Calculated properties

| crystal | theory | remark | log10 of the forward rate constant in s⁻¹ at 200 °C | log10 of the forward rate constant in s⁻¹ at 300 °C | log10 of the forward rate constant in s⁻¹ at 400 °C | log10 of the reverse rate coefficient in s⁻¹ per surface site at 300 °C, for unit coverages of the reacting species | reactive sticking coefficient at 300 °C (log10) |
|---|---|---|---|---|---|---|---|
| SiCl<sub>4</sub>* → SiCl<sub>3</sub>* + Cl* step on the Si-terminated IrSi(011) slab (axes b < a < c) | harmonic transition-state theory on rev-vdW-DF2 | this method missed its lab check on barriers | 4.2 | 5.7 | 6.7 | -9.1 | -6.6 |